First-principles data

Rb2NaCeF6 [Fm-3m] | r2SCAN+U | computed Eg (direct) 2.35 eV